Task: estimate the transition-state theory on r2SCAN+rVV10 (no better than guessing on published processes) result for the initial uptake of tricarbonyl(trimethylenemethane)ruthenium after the inhibitor butylphosphonic acid (100 Pa; a layer with a one-molecule gap in each cell wherever it stays) on clean Ru(0001) vs. amorphous HfO2 with 6.7 OH/nm² (at 10 Pa precursor) (remark: this method missed its lab check on sticking probabilities; first steps on ideal surfaces, not a film's selectivity; one patch of a glass that a learned potential made; the limits are for a further step that takes 1 s or no time; this approach missed its lab check on selectivity; uptake on HfO2 may be too high; uptake on Ru(0001) is rough).
Answer: minimum log10 ratio of the uptake rate on Ru(0001) to that on HfO2 at 150 °C -12.0, minimum log10 ratio of the uptake rate on Ru(0001) to that on HfO2 at 250 °C -9.6, upper end of the range of log10(rate on Ru(0001) / rate on HfO2) for uptake at 150 °C -9.2 and upper end of the range of log10(rate on Ru(0001) / rate on HfO2) for uptake at 250 °C -4.9

Q: What does HSE06 at r2SCAN's lattice give for the (F_O + Vac_O) complex in alpha-quartz silica in P3221 (C1-symmetric defect with net charge 0)?
A: The d(F–Si) at the defect is 1.581 angstrom.

Q: What does r2SCAN ΔSCF on r2SCAN+rVV10 geometries give for a C atom (in C3H9Si; bonded to 3 H and Si; one of 3 alike) of the adsorbed product of the step O-H* + SiMe3(NMe2) → O-SiMe3* + HNMe2 on hydroxylated hexagonal La2O3(0001) (10.0 OH/nm²) (adsorbed at a surface density of 0.83 × 10¹⁴ per cm²) (remark: not checked against measurements; one of several forms of this termination; the surface is metastable, as it has a lower form; the product may have lower forms; a little less sure, as it converged slowly)?
A: The shift in carbon 1s binding energy from its value for C bonded to 3 H and one Si in N,N-dimethyltrimethylsilylamine vapour is -1.51 eV and the final-state term of ΔE_B(C 1s) relative to C bonded to 3 H and Si in gaseous (CH3)3SiN(CH3)2 is -1.07 eV.

Task: estimate the ωB97M-V//ωB97X-D3(BJ) result for the gas-phase ion-pair formation e⁻ + CoI(CO) → Co(CO)⁺ + I⁻ + e⁻ (remark: not checked against measurements).
Answer: thermochemical threshold at 0 K 7.16 eV

Q: What does r2SCAN with a full core hole give for an O atom (neighbours Ga at 1.82 Å (which has 4 O), In at 2.09 Å (5 O), In at 2.13 Å (5 O); 2.74 Å from the defect) at an O vacancy (charge +2; the missing O was bonded to 1 In and 2 Ga; nearest metals In at 2.2 Å, Ga at 3.0 Å, Ga at 3.0 Å, Zn at 3.1 Å and Ga at 3.4 Å) in In-Ga-Zn oxide (amorphous, 1:1:2 metal atomic ratio) (broadened by 1 eV, energy scale aligned to the experimental peak of ZnO) (remark: not checked against measurements; a learned potential made the glass)?
A: The cross section at the 1st of 3 maxima in the O K-edge NEXAFS spectrum is 0.76 Mb, the X-ray absorption cross-section σ at the 2nd of 3 O K-edge peaks is 0.89 Mb and the O K-edge NEXAFS cross section at the 3rd of 3 maxima is 0.78 Mb.

Task: estimate the RPBE-D3//r2SCAN+rVV10 result for atomic O on beta-Si3N4(10-10) with 4.5 NH2/nm² and 4.5 NH/nm² (adsorbate surface density 0.76 × 10¹⁸ m⁻²) (remark: not checked against measurements; at best metastable, as a reacted form is lower in r2SCAN+rVV10; a bond of the surface opens).
Answer: E_ads (negative for stable adsorption) -2.78 eV and adsorption energy relative to ½ O2 0.11 eV

Q: What does B2GP-PLYP-D3(BJ)//ωB97X-D3(BJ) give for the gas-phase dissociative ionization e⁻ + InH2(NMe3) → InH2⁺ + NMe3 + 2 e⁻ (remark: not checked against measurements)?
A: The thermochemical threshold at 0 K is 7.48 eV.

Q: What does r2SCAN molecular dynamics give for the recoil ejection of GeH from the surface of H-terminated Si0.5Ge0.5(100)-(2×1) (one H per dimer atom) (kick along the outward normal to the group GeH as a whole, which has 1 Ge-Ge and 2 Ge-Si bonds to the surface and whose Ge lies 1.46 Å below the highest atom, 1.22 nm² cell at 0 K, one trajectory after a recoil of 9.53 eV)?
A: The pull-back force on GeH at 112.58 fs is 0.70 eV/Å, the pull-back force on GeH at 140.42 fs is 0.83 eV/Å and the pull-back force on GeH at 174.02 fs is 0.64 eV/Å.

Q: What does harmonic transition-state theory on rev-vdW-DF2 give for the reaction Ru(C2H5)Cp(CO)* → Ru(C2H5)(Cp)* + CO* on Ru(10-15) (remark: this method missed its lab check on barriers; the barrier may be far too high, as the path may not begin at the reactant's lowest pose)?
A: The log10(k_f/s⁻¹) at 200 °C is 7.5, the log10(k_f/s⁻¹) at 300 °C is 8.5, the log10(k_f/s⁻¹) at 400 °C is 9.1 and the log10 of the reverse reaction rate per site in s⁻¹ at unit coverages and 300 °C is 7.3.

Task: estimate the PBEsol result for vacancy-compensated Al-doped Pca2₁ Hf0.5Zr0.5O2, Al on 6.25% of cation sites and vacancies on 1.56% of O sites (lattice-matched to the polar phase's (001) plane under -1% biaxial strain, own minimum-energy orientation, cation disorder from a single Hf15Zr15Al2O63 SQS) (remark: not checked against measurements).
Answer: energy above the polar Pca2_1 film 0.0 meV per formula unit

Task: estimate the RPBE result for a vacant Ru site at the Al-terminated (001) facet of Ru2Al3 (structure type Os2Al3) (without reconstruction, thermodynamically most stable termination) (remark: the same calculation in r2SCAN missed its lab check on pure metals' adatoms; uses lower magnetic states in which it wasn't relaxed).
Answer: migration energy barrier 2.82 eV and E_a of diffusion, formation energy included, stoichiometric crystal at 300 °C 4.20 eV

Task: estimate the CCSD(T)//ωB97X-D3(BJ) result for the gas-phase abstraction GeCl4 + SiCl3 → GeCl3 + SiCl4.
Answer: molar reaction enthalpy Δ_rH at T = 298 K -68.8 kJ mol⁻¹

Task: estimate the r2SCAN result for Al substituting for In, with H added, near the a-HfO2/a-In2O3 interface (6.7 Å into the a-In2O3 from interface 1) (remark: one site in one model; not checked against measurements).
Answer: binding energy of H relative to interstitial H at 4.9 Å into the amorphous In2O3, positive for bound, E_F at the a-In2O3 VBM -0.33 eV, E_b (positive if bound) vs. interstitial H 4.9 Å into amorphous In2O3, E_F at mid-gap of amorphous In2O3 -0.33 eV and binding energy relative to interstitial H 4.9 Å into amorphous In2O3, bound positive, Fermi level at the amorphous In2O3 conduction band edge -0.33 eV

Task: estimate the HSE06-D3(BJ)//r2SCAN+rVV10 result for a neutral Al atom on Ga's site in clean GaAs(111)B-2×2 (1.66 nm² cell) (remark: r2SCAN+rVV10 missed its lab check).
Answer: E(layer 2) − E(layer 6) 0.00 eV and ΔE(6→4), negative when favorable -0.01 eV

Q: What does ωB97M-V/C-PCM//B3LYP-D4 give for aqueous Ti–N bond scission via acid hydrolysis with H3O⁺ in a Ti(OH)3-NHTi(OH)3 cluster representing the oxidized surface of titanium nitride (3 extra explicit H2O, [etchant] = 1 M, hydrolysis pathway) (remark: this method missed its lab check; the metal has fewer neighbors than in many solids, so may react far more easily than its film; the metal may hold too few waters; ωB97M-V's barriers on metals are below measured ones; forms with a further bridge, which can be much lower, were left out)?
A: The effective activation Gibbs energy at 25 °C (maximum rise above the lowest preceding minimum, reactants included) is 28.8 kJ mol⁻¹ and the log10 k (Eyring, per bond, k in s⁻¹, 25 °C, 1 M etchant) is 7.7.

Q: What does r2SCAN-D4//ωB97X-D3(BJ) give for the unimolecular decomposition of OCH2CF3(g) to CF3CH2(g) and O(g) (parent molecule: 2,2,2-trifluoroethoxyl radical) (remark: not checked against measurements)?
A: The energy required to break the bond at T = 0 K is 3.90 eV.

Task: estimate the PBEsol result for layered-hexagonal GaN with zero layer buckling imposed (epitaxial constraint: wurtzite-phase (0001), biaxial strain +3%) (remark: not checked against measurements).
Answer: unit-cell parameter a 3.278 angstrom and lattice parameter c 4.796 angstrom

Q: What does HSE06+rVV10 on r2SCAN+rVV10 geometries give for Sn single atom on freestanding graphene with a one-hexagon pore whose 6 edge atoms are singly passivated by H (remark: not checked against measurements)?
A: The trans-sheet penetration energy barrier measured from the as-landed position is 1.82 eV.

Q: What does r2SCAN+rVV10 give for MoOCl4 adsorbed on bare Co(0001) (coverage 1.19 per nm², intact) (remark: at best metastable, as a reacted form is lower in r2SCAN+rVV10)?
A: The closest bonding distance of adsorbate Mo to surface Co is 2.44 angstrom, the closest bonding distance of adsorbate Cl to surface Co is 2.35 angstrom, the closest bonding distance of adsorbate O to surface Co is 1.97 angstrom, the largest adsorption-induced change in Mo-Cl bond length is 0.375 angstrom and the largest adsorption-induced change in Mo-O bond length is 0.268 angstrom.

Task: estimate the r2SCAN+rVV10 result for a Hf atom (in Cl3Hf; bonded to 3 Cl, and to 3 N of the surface) of the adsorbed product of the step N-H* + HfCl4 → N-HfCl3* + HCl on θ-TaN(0001), with a full layer of NH in the places of the next N (coverage 1.12 per nm²) (remark: an idealized termination; the product may have lower forms).
Answer: smallest bonded Hf–Cl distance 2.41 angstrom, longest Hf-Cl bond distance 2.49 angstrom, minimum Hf–N bond distance to the substrate 2.08 angstrom, maximum Hf–N bond distance to the substrate 2.30 angstrom and height h above the top non-H atom of the adsorbate-free slab 1.5 angstrom

Q: What does vdW-DF2 give for HfCl4 adsorbed on bare RuAl(110) (coverage 1.00 per nm², reacted: split into HfCl3 (on Al and Ru) and Cl (on Al and Ru), 1 Hf-Cl bond opened) (remark: the same calculation in r2SCAN+rVV10 missed its lab check; other products may be lower)?
A: The E_ads for reactive adsorption from the gas phase (negative if exothermic) is -1.27 eV.

Q: What does rev-vdW-DF2 give for SiCl3N(CH3)2(ads) → SiCl2N(CH3)2(ads) + Cl(ads) on C54-TiSi2(131) (Si/Ti termination, a < b < c) (remark: this method missed its lab check)?
A: The barrier height from the adsorbed reactant to the transition state is 0.13 eV and the saddle-point energy with respect to the gaseous reactant is -1.06 eV.

Q: What does LAK on r2SCAN geometries give for an O atom (bonded to 1 In and 2 Ga; 2.61 Å from the defect) at an O vacancy holding one H (charge -1; as H on metal; the missing O was bonded to 2 In and 2 Zn; nearest metals Zn at 1.7 Å, Zn at 1.9 Å, In at 2.7 Å, In at 2.7 Å and Ga at 3.2 Å) in InGaZnO4 (amorphous, quench rate = 270 K/ps) (remark: such values missed their lab check; a learned potential made the glass; metals trap two of the electrons, and in HSE06 such forms are almost never as stable as charge +1; includes a lasting rearrangement of the glass)?
A: The NQCC C_Q for ¹⁷O is 4.31 MHz.

Task: estimate the r2SCAN + transition-state theory result for V_O defect in amorphous Ga-Zn oxide, Ga/Zn = 1/1 (independent structural model 8 with 162 atoms) (remark: a learned potential made the glass; not checked against measurements).
Answer: activation energy of the defect's diffusivity at charge +2, 100 to 400 °C 2.23 eV and Arrhenius pre-exponential of the diffusivity as log10(D_0 in cm²/s), q = +2, T = 100–400 °C 0.4

Q: What does r2SCAN ΔSCF on r2SCAN+rVV10 geometries give for an O atom (in C2H6HfO2; bonded to C and Hf) of the adsorbed product of the step O-H* + O-Hf(OMe)3* → (O)2Hf(OMe)2* + MeOH (earlier: Hf(OMe)4 monomer binds at O-H and loses OMe as MeOH) on hydroxylated monoclinic HfO2(-111), with 2.3 terminal OH and 2.3 bridging OH per nm² (coverage 0.76 per nm²) (remark: not checked against measurements; the product may have lower forms)?
A: The O 1s binding energy shift relative to O bonded to C and Hf in gas-phase Hf(OMe)4 is -0.22 eV, the initial-state part of the O 1s shift (relative to O bonded to C and Hf in gaseous Hf(OMe)4) is 0.77 eV and the final-state (screening) part of the O 1s shift (relative to O bonded to C and Hf in gaseous Hf(OMe)4) is -0.99 eV.

Task: estimate the r2SCAN ΔSCF on r2SCAN+rVV10 geometries result for a C atom (bonded to 3 H and Si; one of 3 alike) of intact adsorbed SiMe3(OMe) on clean (110) surface of NiAl (adsorbed at a surface density of 1.08 × 10¹⁴ per cm²) (remark: not checked against measurements).
Answer: initial-state part of the C 1s shift (relative to C bonded to 3 H and Si in gaseous SiMe3(OMe), after adding the adsorbate-free surface's work function) 1.29 eV

Q: What does LAK with a full core hole on r2SCAN geometries give for an O atom (neighbours Ga at 1.88 Å (which has 4 O), Ga at 1.89 Å (4 O), Zn at 1.99 Å (4 O)) in In-Ga-Zn oxide (amorphous, 2:1:2 metal atomic ratio) (defect-free quenched configuration #1, spectral broadening 1 eV, measured ZnO peak used as the energy calibration standard) (remark: not checked against measurements; a learned potential made the glass)?
A: The cross section at the 1st of 3 maxima in the O K-edge NEXAFS spectrum is 1.22 Mb, the X-ray absorption cross-section σ at the 2nd of 3 O K-edge peaks is 1.12 Mb and the O K-edge NEXAFS cross section at the 3rd of 3 maxima is 0.39 Mb.

Q: What does HSE06 give for interstitial Na in CaF2 in Fm-3m (remark: a lower state may be missing; the carriers may be the host's own; this method missed its lab check on levels)?
A: The zero-phonon transition energy for hole capture by the q = 0 defect is 9.01 eV, the reorganisation energy λ for hole capture by a centre of charge 0 is 1.59 eV, the average phonon energy ⟨ħω⟩ for hole trapping at a defect of charge 0 is 46 meV, the lower-bound estimate of the Huang–Rhys parameter S for hole trapping in charge state 0 is 34.4, the classical activation energy for non-radiative capture of a hole by the defect with charge 0 is 8.64 eV and the luminescence peak if a centre of charge 0 captures a hole radiatively is 7.42 eV.

Q: What does scalar-relativistic Hartree-Fock give for an isolated pair of neutral Si and Sn atoms (lowest electronic state found, relative to the separate atoms) (remark: not checked against measurements)?
A: The interaction potential at an internuclear distance of 0.25 Å is 7550.7 eV, the interaction potential at an internuclear distance of 0.3 Å is 5032.2 eV, the interaction potential at an internuclear distance of 0.35 Å is 3502.0 eV, the interaction potential at an internuclear distance of 0.4 Å is 2467.2 eV, the interaction potential at an internuclear distance of 0.5 Å is 1316.3 eV and the interaction potential at an internuclear distance of 0.6 Å is 773.4 eV.

Task: estimate the r2SCAN+rVV10 result for a slab model of the orthorhombic Pca21 ZrO2 (101) surface (free-standing, 8 cation layers) (uncapped clean surfaces, c-axis polar) (remark: not checked against measurements; it may have no barrier to the lower form; only metastable).
Answer: d_7,8 (cation layers numbered from the P+ surface) 1.608 angstrom

Q: What does ωB97M-V/SMD//B3LYP-D4 give for the intermediate in the aqueous cleavage of the Si-H bond of Si(SiH3)F2-H (a cluster model of silicon) by water (3 further explicit waters, in pure water, associative path; at this point: adduct)?
A: The Wiberg bond index of the Si–H bond to the leaving group is 0.86, the intrinsic atomic orbital partial charge on the central silicon atom is 1.32 e, the IAO charge q(H) of the leaving atom is -0.22 e and the Wiberg bond index (WBI) for the new Si-O bond is 0.64.

Q: What does RPBE ΔSCF on r2SCAN+rVV10 geometries give for a C atom (in CO; bonded to O, and to 4 W of the surface) of the adsorbed product of the step CoCp(CO)2 → Co(C5H5)(CO)* + CO* on pristine W(110) (adsorbed at a surface density of 0.88 × 10¹⁴ per cm²) (remark: its lab check passed, but had no case like this; the product may have lower forms)?
A: The C 1s core-level binding energy (CLBE, Fermi-level reference, aligned to one measured peak) is 284.77 eV.